Simulation summary

With HSE06, we obtain for CrRu2ZnN (space group P4/mmm) a DOS near E_F (about ±0.2 eV) of 0.152 states/eV per atom, an electron spin polarization in an energy window around E_F of 39.03 % and a maximum local spin moment of 3.161 μB.